{"formula": "non-crystalline In–Ga–Zn oxide with [In]:[Ga]:[Zn] = 2:1:1", "case": "O atom (of a hydroxyl; neighbours Zn at 2.06 Å (which has 4 O), In at 2.23 Å (5 O), In at 2.42 Å (6 O); H at 0.978 Å; 0.98 Å from the defect) at interstitial H (charge +1; as a hydroxyl; nearest metals Zn at 2.5 Å, In at 2.7 Å, In at 2.8 Å, In at 3.2 Å and In at 3.2 Å)", "xc": "LAK on r²SCAN geometries", "remark": "such values missed their lab check; a learned potential made the glass", "¹⁷O quadrupolar coupling constant C_Q [MHz]": -5.91, "EFG tensor asymmetry": 0.13}
{"formula": "hydroxylated β-Ga2O3(010) slab with initial terminal and bridging OH densities of 5.8 and 5.8 nm⁻², respectively, and F in place of 5.8 OH per nm²", "case": "surface unit cell of 1.37 nm²", "xc": "r²SCAN+rVV10", "broken backbonds per supercell": 0.0}
{"formula": "SiH(CH3)3 on the (111) surface of iridium", "xc": "rev-vdW-DF2", "intra-adsorbate C–Si bond length [Å]": 1.88, "intra-adsorbate Si–H bond length [Å]": 1.50}
{"formula": "second intermediate in the aqueous cleavage of the Si-O bond of Si(CH2SiH3)(OH)2-OSiH3 (a cluster model of a low-k film or a silane's monolayer) by HF with H3O⁺", "case": "3 further explicit waters, etchant at 1 mol/L, its parts already together, associative path; at this point: adduct", "xc": "B3LYP-D4/C-PCM", "Si–O_LG distance (LG: leaving group) [Å]": 1.656, "interatomic distance between Si and F in the new bond [Å]": 1.706, "angle between the newly bound group and the leaving group at the reaction center [degrees]": 94}
{"formula": "CHCHCHCHCC* → CCHCHCHCC* + H* on Mo(111)", "xc": "r²SCAN+rVV10//rev-vdW-DF2", "remark": "the same calculation in rev-vdW-DF2 missed its lab check", "reaction barrier measured from the adsorbed reactant [eV]": 0.19}
{"formula": "gallium arsenide (GaAs)", "case": "substitutional W impurity at the Ga site (WGa), chemical potentials referenced to the elemental phases", "xc": "r²SCAN with HSE06 band edges", "remark": "not checked against measurements", "ΔH_f (E_F = E_VBM + E_g/2) [eV]": 3.37, "most stable charge state with the Fermi level at midgap [e]": 1}
{"formula": "gaseous (CF3)2CO", "case": "name: hexafluoroacetone", "xc": "r²SCAN-D4//ωB97X-D3(BJ)", "remark": "not checked against measurements", "vertical electron affinity EA_v [eV]": 0.64, "vertical detachment energy of the anion [eV]": 2.21}
{"formula": "tetragonal (P42/nmc) HfO2 with uncompensated vacancies on 4.69% of the O sites", "case": "stress-free, Hf32O61 cell", "xc": "DFT-LDA", "remark": "the same calculation in r2SCAN+rVV10 missed its lab check; the cell is held, and may deform if free", "direction-averaged clamped-strain static permittivity": 56.0, "lowest principal static κ at fixed strain": 19.0, "middle principal static relative permittivity at fixed strain": 67.9, "maximum principal value of the clamped static dielectric tensor (constant strain)": 81.0}
{"formula": "a-Ta2O5 (4.7 OH/nm²)", "case": "reaction O-H* + hexyne → O-(hexyne·H)* (hexyne = 3-hexyne), at a gas pressure of 10 Pa, in a 1.27 nm² simulation cell", "xc": "transition-state theory on HSE06-D3(BJ)//r²SCAN+rVV10", "remark": "r2SCAN+rVV10 missed its lab check on sticking probabilities; a lower path may exist; one patch of a glass that a learned potential made; the saddle may be that of another motion; the slab has a lower form", "log10 of the net rate per site in s⁻¹ at 150 °C, ignoring competing reactions": -8.2, "log10 of the net rate per site in s⁻¹ at 250 °C, ignoring competing reactions": -6.8, "log10 of the net rate per site in s⁻¹ at 350 °C, ignoring competing reactions": -6.0, "log10 of the net rate per site in s⁻¹ at 450 °C, ignoring competing reactions": -5.3}
{"formula": "gaseous Sb2", "case": "name: diantimony", "xc": "B2GP-PLYP-D3(BJ)//ωB97X-D3(BJ)", "remark": "not checked against measurements", "VIE [eV]": 8.59, "IE_ad [eV]": 8.35, "vertical electron affinity EA_v [eV]": 1.03, "adiabatic electron affinity (AEA) [eV]": 1.24, "vertical detachment energy of the anion [eV]": 1.55}
{"formula": "amorphous In-Zn oxide (In:Zn = 1:1)", "case": "O atom (bonded to 3 In; 2.88 Å from the defect) at interstitial H (charge +1; as a hydroxyl; nearest metals In at 2.5 Å, In at 2.6 Å, In at 2.9 Å, In at 3.2 Å and Zn at 3.2 Å)", "xc": "r2SCAN meta-GGA", "remark": "such values missed their lab check; a learned potential made the glass; includes a lasting rearrangement of the glass", "¹⁷O quadrupolar coupling constant C_Q [MHz]": 4.79, "EFG tensor asymmetry": 0.51}
{"formula": "aqueous cleavage of the Si-O bond of Si(OSiH3)3-OH (a cluster model of SiO2) by OH⁻", "case": "plus 3 explicit H2O, etchant conc. 1 M, proceeding associatively", "xc": "ωB97M-V/C-PCM//B3LYP-D4", "remark": "this method missed its lab check", "ΔG‡ at 25 °C (maximum rise in G from the reactants or any prior minimum) [kJ/mol]": 62.9, "log10 k (Eyring, per bond, k in s⁻¹, 25 °C, 1 M etchant)": 1.8}
{"formula": "dication [Cr(C3H4N2)(OH)(H2O)4]²⁺ in water", "case": "octahedral, quartet, ligand bound by 1 ring N, protonated at ring N; ligand, in any protonation state: pyrazole", "xc": "ωB97M-V/SMD//B3LYP-D4 with 12 explicit outer waters", "net intrinsic atomic orbital charge of the outer-sphere water molecules [e]": 0.61}
{"formula": "cobalt interstitial embedded in the layer of an unsupported 1T-SnS2 monolayer", "xc": "r²SCAN+rVV10", "remark": "the same atoms are lower as another defect; such values missed their lab check", "charge-state transition level (0/−) referenced to the VBM [eV]": 2.12, "charge-state transition level (0/−) under the CBM [eV]": -0.17, "charge-state transition energy E(0/-1) on the absolute vacuum scale [eV]": -4.99}
{"formula": "In at the coincidence interface of Cu(111) with Ta-terminated trigonal Ta2N(0001)", "case": "one solute atom per 0.72 nm², matched at 13:9 surface cells, rotated by 13.9°, Ta2N strained by -1.2% and -1.2%", "xc": "RPBE", "remark": "the same calculation in r2SCAN missed its lab check; an idealized interface, with no sites tried inside the Ta2N; the conductor would break within itself first", "Rice-Wang change in work of separation per solute atom, solute on the Ta2N fracture surface (negative if embrittling) [eV]": -0.72}
{"formula": "a-HfO2 (6.7 OH/nm²)", "case": "reaction [C6H6N]* + Hf(MeCp)2Me2 → Me* + [C6H6N]Hf(MeCp)2Me (Hf(MeCp)2Me2 = dimethylbis(methylcyclopentadienyl)hafnium) at a full inhibitor layer of aniline (bound by aniline + OH* → C6H6N* + H2O; 4.2 per nm²), at a gas pressure of 10 Pa, in a 1.19 nm² simulation cell", "xc": "transition-state theory on HSE06-D3(BJ)//r²SCAN+rVV10", "remark": "not checked against measurements; a higher saddle may lie on the way; from a constrained structure, not a true saddle; one patch of a glass that a learned potential made; with estimated vibrations", "log10 of the back-reaction rate constant in s⁻¹ at 250 °C": -9.4, "log10 of the reactive sticking coefficient at 250 °C": -22.4}
{"formula": "polar orthorhombic (Pca21) ZrO2 with Ge on 12.5% of the cation sites, with the dopants filling adjacent cation planes in turn, normal to the polar phase's a axis", "case": "stress-free, Zr28Ge4O64 cell, uniform polarization reversal with the polar and spacer layers swapping roles", "xc": "HSE06 on r²SCAN+rVV10 geometries", "theoretical energy band gap (at the transition state) [eV]": 5.10}
{"formula": "polar Pca2₁ phase of HfO2 with 3.12 cat.% Ta and N on 1.56% of anion sites", "case": "fully relaxed, one Hf31TaO63N SQS, lowest unconstrained polarization switching pathway found for 32 f.u.", "xc": "DFT-LDA", "remark": "not checked against measurements", "ferroelectric switching barrier [meV per formula unit]": 57.9}
{"formula": "amorphous SiO2 with 4.1 × 10¹⁴ Si-CH3 groups/cm²", "case": "etch step (*O)3Si(CH3) + HCl(g) → (*O)3SiCl + CH4(g) (HCl replacing CH3), at the silicon atom originally bound to oxygen at 1.62, 1.64 and 1.67 Å and to carbon at 1.85 Å, with the 1.85 Å bond being cleaved, 1.45 nm² slab model", "xc": "transition-state theory on HSE06-D3(BJ)//r²SCAN+rVV10 with a CCSD(T) cluster correction", "remark": "r2SCAN+rVV10 missed its lab check on barriers; may include the release of crowding strain; one patch of a glass that a learned potential made; one site of one small amorphous model", "base-10 logarithm of the reaction rate in s⁻¹ per unoccupied site, starting from the gaseous reactant at 1 Torr and 25 °C": -30.4, "base-10 logarithm of the reaction rate in s⁻¹ per unoccupied site, starting from the gaseous reactant at 1 Torr and 250 °C": -16.2, "base-10 logarithm of the reaction rate in s⁻¹ per unoccupied site, starting from the gaseous reactant at 1 Torr and 600 °C": -8.6, "log10 k (k in s⁻¹, reaction from the adsorbed state, 25 °C)": -25.4, "log10 k (k in s⁻¹, reaction from the adsorbed state, 250 °C)": -9.5, "log10 k (k in s⁻¹, reaction from the adsorbed state, 600 °C)": -1.1}
{"formula": "non-crystalline In–Ga–Zn oxide with [In]:[Ga]:[Zn] = 1:1:4", "case": "Ga atom (bonded to 4 O; 3.23 Å from the defect) at interstitial H (charge +1; as a hydroxyl; nearest metals Zn at 2.5 Å, Zn at 2.5 Å, Zn at 2.6 Å, Zn at 2.7 Å and Ga at 3.2 Å)", "xc": "r2SCAN meta-GGA", "remark": "such values missed their lab check; a learned potential made the glass", "⁷¹Ga quadrupolar coupling constant C_Q [MHz]": 5.7, "EFG tensor asymmetry": 0.37}
{"formula": "bare NiAl(110)", "case": "C atom (bonded to 3 H and N; C-N 1.45 Å; one of 2 alike) of intact adsorbed Ti(NMe2)4, coverage 1.08 per nm²", "xc": "r²SCAN ΔSCF on r²SCAN+rVV10 geometries", "remark": "not checked against measurements", "initial-state part of the C 1s shift (relative to C bonded to 3 H and N in gaseous Ti(NMe2)4, after adding the adsorbate-free surface's work function) [eV]": 1.83}
{"formula": "hexagonal Ge3Nb5", "case": "relaxed using the r2SCAN functional", "xc": "r²SCAN with spin–orbit coupling + Boltzmann transport with a constant relaxation time", "remark": "the same calculation in r2SCAN missed its lab check on Hall coefficients for a constant mean free path; the mean Hall coefficient's sign depends on the scattering that is assumed", "ordinary low-field Hall coefficient R_H for B ∥ a at 295 K (negative for electrons) [×10⁻¹⁰ m³/C]": 1.03, "ordinary weak-field Hall coefficient at 295 K with the field along the c axis (negative for electron-like carriers) [×10⁻¹⁰ m³/C]": -13.0, "orientationally averaged weak-field ordinary Hall coefficient at 295 K [×10⁻¹⁰ m³/C]": -3.65}
{"formula": "TaPd", "sg": "P4/nmm", "xc": "RPBE + Boltzmann transport with electron-phonon scattering", "remark": "the same calculation in r2SCAN missed its lab check on Hall coefficients for a constant mean free path; so anisotropic that a polycrystal's value can lie far from the mean", "ordinary low-field Hall coefficient R_H for B ∥ a at 295 K (negative for electrons) [×10⁻¹⁰ m³/C]": 2.78, "ordinary weak-field Hall coefficient at 295 K with the field along the c axis (negative for electron-like carriers) [×10⁻¹⁰ m³/C]": 0.077, "orientationally averaged weak-field ordinary Hall coefficient at 295 K [×10⁻¹⁰ m³/C]": 1.88, "phonon-limited μ_H at 295 K (from directional averages) [cm² V⁻¹ s⁻¹]": 12}
{"formula": "wurtzite AlN with Sc on 50% of the cation sites, with the dopants filling adjacent basal planes in turn", "case": "stress-free, Al24Sc24N48 cell", "xc": "GGA-PBEsol", "open-circuit longitudinal sound velocity along the c axis [km/s]": 8.27}